Calculated properties

1. C2 Hf4 N1 Zn1 (R-3m): DFT-r2SCAN electrons per atom (filled shells, N 2p) 4.2, band centre from the Fermi level (filled shells, N 2p) -4.82 eV
2. HfZn2In (P4/mmm): DFT-r2SCAN electrons per atom (filled shells, Hf 5d) 3.8, band centre from the Fermi level (filled shells, Hf 5d) -1.95 eV, electrons per atom (filled shells, Zn 3d) 9.9, band centre from the Fermi level (filled shells, Zn 3d) -7.36 eV, electrons per atom (filled shells, In 5s) 1.3, band centre from the Fermi level (filled shells, In 5s) -6.23 eV